Calculated properties

Ga2SeS, sheet
functional: PW91
computed band gap: 1.97 eV

Zn3S2Se [#156], (0001)-plane biaxial strain: -3%
functional: GGA-PBEsol
computed band gap: 1.42 eV

TaNbO5 [#11], (001)-plane biaxial strain: -1.5%
functional: GGA-PBEsol
computed band gap: 1.98 eV

MgZnSn2O6 [R3], at 6 GPa
functional: HSE06@PBE
computed band gap: 4.03 eV

CaAl2HfO6 [#155]
functional: HSE
computed band gap: 5.54 eV

InGaSe2 [P63mc]
functional: PBE+D3(BJ)
computed band gap: 0.40 eV

Ge2Al2Te5 [#164], under an applied pressure of 2 GPa
functional: LDA (VWN)
computed band gap: 0.00 eV

HfSeTe, sheet, in the VSeTe lattice
functional: HSE
computed band gap: 0.00 eV